- saddle point for N migration into the Al-terminated (110) surface of Al3Ta, 1.4 N atoms/nm², between its most stable site up to 2.15 Å deep and that 2.15 to 4.3 Å deep: rev-vdW-DF2 frozen-host vibration frequency of the nitrogen atom for the softer of its two modes transverse to the path 387 cm-1, higher frequency of the two N modes orthogonal to the reaction coordinate in a rigid host 792 cm-1
- single N atom inserted into amorphous W2N, in one cell, at the most stable site, with nearby atoms W 2.02, W 2.08, W 2.09, W 2.09 Å away: DFT-r2SCAN (remark: a learned potential made the glass) N vib. freq. (lowest of 3, fixed host) 481 cm-1, frequency of the second-lowest of the three nitrogen vibrational modes with the host held fixed 548 cm-1, frequency of the highest of three localized N vibrations with the host held fixed 636 cm-1
- N* on Ru(0001), 1.7 N atoms/nm², most stable site: rev-vdW-DF2 frozen-host frequency of the lowest-lying of the three vibrational modes of the nitrogen atom 482 cm-1, vibrational wavenumber of N in the frozen host (intermediate mode of three) 483 cm-1, frequency ν of the stiffest of the three localized N modes with the host held fixed 543 cm-1
- transition state for diffusion of N into the Al-terminated θ-CuAl2(001) surface, the most weakly bound atom of an adsorbed layer of 9.6 N atoms/nm² (7 per cell), with the others left on the surface, between its most stable site up to 2.15 Å deep and that 2.15 to 4.3 Å deep: rev-vdW-DF2 (remark: the layer reconstructs the surface, and other reconstructions may be lower; a whole plane shifted sideways, so it may depend on the slab's size; the saddle leads to a state with another adatom moved) frozen-host vibration frequency of the nitrogen atom for the softer of its two modes transverse to the path 409 cm-1, higher frequency of the two N modes orthogonal to the reaction coordinate in a rigid host 689 cm-1
- transition state of nitrogen in-diffusion at the (111) surface of iridium, the most weakly bound atom of an adsorbed layer of 5.2 N atoms/nm² (3 per cell), with the others left on the surface, between its most stable site on the surface and that up to 2.15 Å deep: rev-vdW-DF2 frozen-host vibration frequency of the nitrogen atom for the softer of its two modes transverse to the path 778 cm-1, higher frequency of the two N modes orthogonal to the reaction coordinate in a rigid host 810 cm-1
- N at a subsurface interstitial site of Pt(111), the most weakly bound atom of an adsorbed layer of 4.2 N atoms/nm² (2 per cell), with the others left on the surface, most stable site up to 2.15 Å deep: rev-vdW-DF2 frozen-host frequency of the lowest-lying of the three vibrational modes of the nitrogen atom 491 cm-1, vibrational wavenumber of N in the frozen host (intermediate mode of three) 661 cm-1, frequency ν of the stiffest of the three localized N modes with the host held fixed 664 cm-1
- the transition state for diffusion of N into the Rh(111) surface, the most weakly bound atom of an adsorbed layer of 10.6 N atoms/nm² (6 per cell), with the others left on the surface, between its most stable site on the surface and that up to 2.15 Å deep: rev-vdW-DF2 (remark: the saddle leads to a state with a displaced host atom) frozen-host vibration frequency of the nitrogen atom for the softer of its two modes transverse to the path 547 cm-1, higher frequency of the two N modes orthogonal to the reaction coordinate in a rigid host 751 cm-1
- transition state of nitrogen in-diffusion at the (111) surface of copper, 2.0 N atoms/nm², between its most stable site up to 2.15 Å deep and that 2.15 to 4.3 Å deep: rev-vdW-DF2 frozen-host vibration frequency of the nitrogen atom for the softer of its two modes transverse to the path 672 cm-1, higher frequency of the two N modes orthogonal to the reaction coordinate in a rigid host 679 cm-1
- subsurface N interstitial at the Si-terminated (112) surface of tetragonal MoSi2, 1.2 N atoms/nm², most stable site up to 2.15 Å deep: rev-vdW-DF2 frozen-host frequency of the lowest-lying of the three vibrational modes of the nitrogen atom 371 cm-1, vibrational wavenumber of N in the frozen host (intermediate mode of three) 408 cm-1, frequency ν of the stiffest of the three localized N modes with the host held fixed 808 cm-1